DFT results

GGA-PBE predicts that Cs4HgCdTe2 in R-3m (-1% biaxial strain parallel to (0001)) has a strain energy of 0.861 meV atom⁻¹ and a mean biaxial stress (tension positive) of -0.256 GPa.
GGA-PBE predicts that ReSTe in F-43m (-0.75% biaxial strain parallel to (001)) has a strain energy of 1.075 meV atom⁻¹ and a mean biaxial stress (tension positive) of -1.034 GPa.
GGA-PBEsol predicts that rhombohedral elemental antimony in R-3m (uniaxial strain ∥ [0001]: +1.5%) has a strain energy of 0.544 meV atom⁻¹ and a σ_uniaxial (tensile > 0) of 0.545 GPa.
MACE-MPA-0 (machine-learned potential) gives HfWO5 in C2 (+3.6% (100) biaxial strain, out-of-plane dimension fixed) a strain energy of 27.29 meV atom⁻¹ and a mean biaxial stress (tension positive) of 8.689 GPa.
PET-OMat-S (machine-learned potential) gives ZrV5CN5 in P3m1 (+2% biaxial strain in the (0001) plane, other dimensions held) a strain energy of 14.70 meV atom⁻¹ and a mean biaxial stress (tension positive) of 12.05 GPa.
PET-OMat-S (machine-learned potential) gives Heusler TiCo2Mn (+3.6% shear deformation between [110] and [001]) a strain energy of 5.246 meV atom⁻¹ and a shear component of the stress tensor of 3.749 GPa.
GGA-PBEsol predicts that Sr4As2O in I4/mmm (+3% uniaxial strain along [110], other dimensions held) has a strain energy of 6.701 meV atom⁻¹ and a σ_uniaxial (tensile > 0) of 2.627 GPa.
LDA gives an isolated sheet of Ga4SeS3 (uniaxially strained in-plane by +0.8%, normal to a shortest lattice vector) a strain energy of 0.342 meV atom⁻¹ and an in-plane uniaxial stress (+ tensile, − compressive) of 0.621 N/m.
MACE-MPA-0 (machine-learned potential) gives CaCu2O2 in I4_1/amd (uniaxial strain ∥ [110]: +1.6%) a strain energy of 0.636 meV atom⁻¹ and a σ_uniaxial (tensile > 0) of 0.934 GPa.
PET-OMat-S (machine-learned potential) predicts that Sc2Ta2Al3 in P6/mmm (-0.5% biaxial strain parallel to (0001)) has a strain energy of 0.774 meV atom⁻¹ and a mean biaxial stress (tension positive) of -1.364 GPa.
r²SCAN gives Na9Ga4 in Cmcm (-3% biaxial strain parallel to (001)) (remark: doubtful) a strain energy of 7.565 meV atom⁻¹.
revPBE predicts that MgZnTe2 in P3m1 (+4.5% biaxial strain in the (11-20) plane) has a strain energy of 26.88 meV atom⁻¹ and a mean biaxial stress (tension positive) of 2.838 GPa.
GGA-PBE gives LaFe2P2 in I4/mmm (+1.6% biaxial strain in the (001) plane, other dimensions held) (remark: doubtful) a strain energy of 8.399 meV atom⁻¹.
GGA-PBEsol predicts that In2Ga2P3As in R3m (+3% (0001) biaxial strain, out-of-plane dimension fixed) has a strain energy of 19.30 meV atom⁻¹ and a mean biaxial stress (tension positive) of 4.248 GPa.
GGA-PBEsol predicts that an isolated sheet of Bi3SbSe2Te4 (+1.5% in-plane biaxial strain) has a strain energy of 2.993 meV atom⁻¹ and a mean in-plane stress (σxx + σyy)/2 (negative in compression) of 1.082 N/m.
EAM (force field) gives Fe6CoPt in P4/mmm (-0.8% biaxial strain parallel to (100)) a strain energy of 1.845 meV atom⁻¹ and a mean biaxial stress (tension positive) of -3.267 GPa.